First-principles data

gas-phase dissociative electron attachment e⁻ + SiMe2(OSiMe3)2 → (CH3)3SiOSi(CH3)OSi(CH3)3 + CH3⁻, parent molecule: octamethyltrisiloxane
functional: r²SCAN-D4//ωB97X-D3(BJ)
remark: not checked against measurements
thermodynamic threshold (T = 0 K): 3.86 eV

an extra Au atom in amorphous WN, relaxed from the largest voids, mean over sites
functional: r2SCAN
remark: this method missed its lab check; a learned potential made the glass; the glass settled further at some sites; some hops end in hardly any well; single hops understate the barrier to diffusion
lowest hopping barrier (single jump): 1.70 eV
solution energy at the saddle point of the lowest-barrier hop, relative to bulk Au: 2.91 eV

gaseous ReO(NH2), name: amidooxorhenium
functional: binary-encounter-Bethe (BEB) theory on Hartree-Fock orbitals with an ωB97M-V threshold
remark: not checked against measurements; Hartree-Fock's electronic state may differ from DFT's
electron-impact ionization rate constant (Maxwellian EEDF, Te = 2 eV): 3.8e-16 m³/s
electron-impact ionization rate constant (Maxwellian EEDF, Te = 3 eV): 2.5e-15 m³/s
electron-impact ionization rate constant (Maxwellian EEDF, Te = 5 eV): 1.4e-14 m³/s
electron-impact ionization rate constant (Maxwellian EEDF, Te = 10 eV): 6.5e-14 m³/s

CH₃CHCH₂(ads) → CH₃CHCH(ads) + H(ads) on TiN(100) with mixed N/Ti termination
functional: optB88-vdW//rev-vdW-DF2
remark: not checked against measurements
reaction energy relative to isolated adsorbed species, without coadsorbate interactions: 0.97 eV

AlRh [Pm-3m, No. 221], freestanding [100]-oriented nanowire, 0.58 nm in diameter,, 6 atoms per unit cell, composition Al₃Rh₃
functional: RPBE on rescaled r²SCAN geometries
remark: not checked against measurements
excess energy with respect to bulk at 0 K: 1.202 eV per atom
excess energy per unit nominal surface area at 0 K: 2.07 J m-2

α-quartz SiO₂ [P3₂21, No. 154], Hᵢ-As_Si pair, charge -1, spin 1/2, about C1 symmetry, nucleus: O with 1 Si at 1.58 Å and 1 As at 1.98 Å, 1.98 Å from the atom with the most spin
functional: r²SCAN on HSE06 geometries
remark: this charge is never the stable one; in a test radical the isotropic part was over 25% off the all-electron value
isotropic hyperfine interaction with the oxygen-17 nucleus: -64.3 MHz
¹⁷O dipolar hyperfine coupling T (A∥ = a_iso + 2T): -8.34 MHz

bare W(110) surface, reaction HfCp2Me2 → Hf(C5H5)2Me* + Me* (HfCp2Me2 = bis(cyclopentadienyl)dimethylhafnium) at a full inhibitor layer of pyridine (bound by pyridine → C5H4N* + ½ H2; 4.7 per nm²), less one molecule per cell,, in-plane cell area 1.48 nm², pressure of the gas 10 Pa
functional: transition-state theory on r²SCAN+rVV10
remark: not checked against measurements; a product has no bond to the surface, and might desorb; an unconfirmed saddle; the product can fall back, so it assumes a further step that takes 1 s; with estimated vibrations
log10 of the net rate per site in s⁻¹ at 150 °C, ignoring competing reactions: -15.4
log10 of the net rate per site in s⁻¹ at 250 °C, ignoring competing reactions: -15.4
log10 of the net rate per site in s⁻¹ at 350 °C, ignoring competing reactions: -15.5

2H-WS2 [P63/mmc], interstitial Al
functional: G0W0 from r²SCAN + r²SCAN+rVV10 relaxation energies
remark: a lower state may be missing; not converged with the cell's size; not checked against measurements
trap level Et − Ev (2+/+): 0.20 eV

the gas-phase dissociative electron attachment e⁻ + AsO2F → AsOF + O⁻
functional: r²SCAN-D4//ωB97X-D3(BJ)
remark: not checked against measurements
thermodynamic threshold (T = 0 K): 1.32 eV

rutile MgF₂ [P4₂/mnm, No. 136], Si_F defect
functional: HSE06
photoluminescence linewidth at 300 K for recombination of a valence-band hole with the defect in charge state +2: 1.00 eV

loss of one I atom from adsorbed SiI₂CH₂CHCH₂ to the surface, forming SiICH₂CHCH₂* and I*, on Si-terminated CoSi₂(111)
functional: optB88-vdW//rev-vdW-DF2
remark: not checked against measurements
reaction energy relative to isolated adsorbed species, without coadsorbate interactions: -0.26 eV

am-InGaZnO₄, O atom (bonded to 4 Zn; 3.52 Å from the defect) at interstitial H (charge +1; as a hydroxyl; nearest metals Zn at 2.3 Å, Ga at 2.4 Å, Zn at 2.8 Å, In at 3.0 Å and Ga at 3.1 Å)
functional: r2SCAN
remark: not checked against measurements; a learned potential made the glass; the structure isn't a minimum in HSE06; includes a lasting rearrangement of the glass; without the cell's charged background, about 0.2 eV higher per unit of positive charge; with the core hole its sign may differ
initial-state ΔBE(O 1s) vs. the O mean in the defect-free film: -0.01 eV
O 1s binding energy shift without final-state effects, relative to the same atom in the absence of the defect: 0.21 eV

the reaction CH2C(CH)O* → CH2C(C)O* + H* on Ru(10-11)
functional: harmonic transition-state theory on r²SCAN+rVV10//rev-vdW-DF2
remark: the same calculation in rev-vdW-DF2 missed its lab check on barriers
lg(k_fwd/s⁻¹) at 200 °C: 10.8
lg(k_fwd/s⁻¹) at 300 °C: 11.3
lg(k_fwd/s⁻¹) at 400 °C: 11.6
log10 kb (s⁻¹ per site, unit coverages) at 300 °C: 4.7

aqueous-phase Si–O bond scission in the SiO₂ model cluster Si(OH)₃-OSi(OH)₃ by H2O with the assistance of ethylenediamine (EDA), explicit solvation by 3 further H2O, 1 mol dm⁻³ etchant, associative mechanism as an alternative to the lowest route found
functional: LC-ωPBE-D3(BJ)/SMD//B3LYP-D4
remark: this method missed its lab check
largest free energy barrier at 25 °C measured from the reactants or any preceding minimum: 45.5 kJ mol⁻¹

OH-terminated a-MoO₃ (4.1 OH/nm²) as a model for molybdenum native oxide, reaction Hf(NO3)4 → Hf(NO3)3* + NO3*, 1.46 nm² of surface per supercell
functional: rev-vdW-DF2//r²SCAN+rVV10
remark: not checked against measurements; one patch of a glass that a learned potential made
energy change of reaction from isolated reactants to adsorbed products: 0.32 eV

interstitial O atom in a stack of amorphous SiO₂ between two Mo(110) electrodes, with 1.8 excess O atoms per nm², 1.4 Å from the terminating plane of the electrode at interface 2, density per area 8.9×10¹³ cm⁻²
functional: HSE06
remark: one site in one model; includes a wider rearrangement of the stack; not checked against measurements
formation energy with the electron reservoir at the electrode Fermi level and O₂ molecules as the atomic reservoir: -4.05 eV

amorphous InGaZnO_x (In/Ga/Zn molar ratio 5/1/6), O atom (bonded to 2 In, 1 Ga and 1 Zn; 2.56 Å from the defect) at an O vacancy holding one H (charge +1; as H on metal; the missing O was bonded to 1 In, 1 Ga and 2 Zn; nearest metals Ga at 1.8 Å, Zn at 2.0 Å, In at 2.1 Å, Zn at 2.7 Å and Zn at 3.0 Å)
functional: r2SCAN
remark: such values missed their lab check; a learned potential made the glass
¹⁷O C_Q: -1.96 MHz
ηQ: 0.77

ScAl₃ [Pm-3m, No. 221], freestanding 1.84-nm-thick (100)-oriented thin film, thickness 9 atomic layers, two Al-terminated surfaces, T = 300 K, I ∥ [010]
functional: r2SCAN
remark: not checked against measurements
ballistic electrical conductance per unit transverse length: 11.4 G₀/nm
ballistic conductance normalised to cross-sectional area: 0.479 ×10¹⁵ S/m²
conductance per unit cross section relative to bulk in the ballistic limit: 0.825
conductivity normalised by its bulk value at the same constant τ: 0.868

reaction Rh(acac)(CO)2* → Rh(acac)(CO)* + CO* on Rh(111) precovered with 5.7 NH per nm², 1.57 nm² cell, acac: acetylacetonate
functional: RPBE//rev-vdW-DF2
activation energy (Ea) relative to the adsorbed reactant state: 0.32 eV
TS energy vs. gas-phase reactant: 0.13 eV
change in apparent activation energy relative to the clean surface, both measured from the gas phase: 0.56 eV

gas-phase ion-pair formation e⁻ + SiCl2(SMe2) → SiCl(SMe2)⁺ + Cl⁻ + e⁻
functional: CCSD(T)//ωB97X-D3(BJ)
remark: not checked against measurements
thermodynamic threshold (T = 0 K): 6.91 eV

reaction MoHCp(CO)3* → MoH(CO)3* + (Cp)* on Mo(110)
functional: harmonic transition-state theory on r²SCAN+rVV10//rev-vdW-DF2
remark: the same calculation in rev-vdW-DF2 missed its lab check on barriers; it probably has a faster way to split; only an estimate, as no saddle converged; further bonds break past the saddle
lg(k_fwd/s⁻¹) at 200 °C: -13.9
lg(k_fwd/s⁻¹) at 300 °C: -9.3
lg(k_fwd/s⁻¹) at 400 °C: -6.0
log10 kb (s⁻¹ per site, unit coverages) at 300 °C: -14.0
log10 of the reaction probability per incident gas molecule at 300 °C: 0.0

initially clean Al(110) after adsorption of 4.4 F atoms per nm², periodic surface cell, 0.90 nm² in area
functional: r²SCAN+rVV10
remark: a rebuilt layer, which a real surface needn't reach; from a provisional projection
ICOHP averaged over the bonds from added F to its Al neighbours (2 bonded, one or more over 0.6 Å higher than the F): -4.83 eV
mean F–Al bond index ICOBI for added F located more than 0.6 Å below the topmost of its 2 bonded Al: 0.37

the gas-phase dissociative electron attachment e⁻ + n-Si4H10 → SiH3SiH2SiH2SiH2⁻ + H, parent molecule: tetrasilane
functional: B2GP-PLYP-D3(BJ)//ωB97X-D3(BJ)
remark: not checked against measurements
thermodynamic threshold (T = 0 K): 1.72 eV

polar Pca2_1 HfO₂(001) slab between the N faces of two ZrN(111) electrodes shorted together, 8 cation layers thick, ZrN (NaCl structure) strained to the film's in-plane lattice, single-domain state, abrupt interfaces, polarization zero at cubic fluorite
functional: RPBE on r²SCAN+rVV10 geometries
remark: the same calculation in HSE06 missed its lab check; the electrode is strained by up to 6.9%; an electrode reconstructed
n-type SBH (polarization away from the interface): 2.43 eV
electron barrier height for polarization directed toward the interface: 3.58 eV
p-type SBH (polarization away from the interface): 2.21 eV
hole barrier height for polarization directed toward the interface: 1.05 eV